DFT results

With HSE06 ΔSCF on r2SCAN+rVV10 geometries, we obtain for an N atom (in C2H6N; bonded to 2 C, and to Si of the surface) of reacted ZrCp(NMe2)3 (split into C9H17FN2Zr (with F from the slab, with no bond to the surface) and C2H6N (on Si)) on α-cristobalite SiO₂(101) at a surface fluorine coverage of 4.9 nm⁻² (coverage 0.61 per nm²) (remark: not checked against measurements; other products may be lower) a core-electron binding-energy shift, N 1s, relative to N bonded to 2 C and Zr in ZrCp(NMe2)3 gas, averaged over 3 such sites of 1.80 eV. Calculations on an N atom (in C8H19N2OW; bonded to C and W) of the adsorbed product of the step O-W(NtBu)2(NMe2)* + H2O → O-W(NtBu)2(OH)* + HNMe2 (earlier: W(NtBu)2(NMe2)2 binds at O-H and loses NMe2 as HNMe2) on OH-terminated m-HfO₂(1̄11) (terminal OH: 2.3 nm⁻², bridging OH: 2.3 nm⁻²) (coverage 0.76 per nm²) with r2SCAN ΔSCF on r2SCAN+rVV10 geometries (remark: not checked against measurements; the product may have lower forms) yield a core-level N 1s binding-energy shift (relative to N bonded to C and W in gaseous W(NtBu)2(NMe2)2) of 0.54 eV, an initial-state part of the N 1s shift (relative to N bonded to C and W in gaseous W(NtBu)2(NMe2)2) of 1.39 eV and a final-state (screening) part of the N 1s shift (relative to N bonded to C and W in gaseous W(NtBu)2(NMe2)2) of -0.85 eV. With r2SCAN ΔSCF on r2SCAN+rVV10 geometries, we obtain for an N atom (bonded to 3 H, and to Al of the surface) of intact adsorbed NH3 on bare a-Al₂O₃ (coverage 0.90 per nm²) (remark: not checked against measurements; one small patch, and a learned potential made the glass) a N 1s binding energy shift relative to N bonded to 3 H in gas-phase NH₃ of 2.19 eV, an initial-state N 1s chemical shift referenced to N bonded to 3 H atoms in the free NH₃ molecule of 3.33 eV and a final-state contribution to the N 1s core-level shift relative to N bonded to 3 H in gas-phase NH₃ of -1.14 eV.